| Formula | Method | Result |
|---|---|---|
| Pnma Ir2Si(010) on P-4m2 InGaSb2(100) [zincblende (110)] | r2SCAN+rVV10 | shortest distance across 2.43 Å; interface dipole 1.06 eV |
| Pmmn CuTe(001) on I4/mmm Bi2O2Se(101) | r2SCAN+rVV10 | shortest distance across 3.32 Å; interface dipole 0.122 eV |
| Fm-3m HfC(100) on Pmn21 Te2SO7(010) | r2SCAN+rVV10 | shortest distance across 2.22 Å; interface dipole -1.69 eV |
| SrSn (010)/SrSb2O6 (10-11) junction | r2SCAN+rVV10 | shortest distance across 2.07 Å; interface dipole -2.55 eV |
| Fm-3m NbN(100) on R-3m RbLaSe2(10-14) | r2SCAN+rVV10 | shortest distance across 2.52 Å; interface dipole 0.466 eV |
| cubic C (110)/CoSb3 (110) junction, coincidence cell 2 | r2SCAN+rVV10 | shortest distance across 2.05 Å |
| LaCu2 (10-11)/CaSb2O6 (10-12) junction | r2SCAN+rVV10 | shortest distance across 1.90 Å; interface dipole -1.31 eV |
| Pt (111)/Sc2Si2O7 (110) junction | r2SCAN+rVV10 | shortest distance across 2.13 Å; interface dipole 0.975 eV |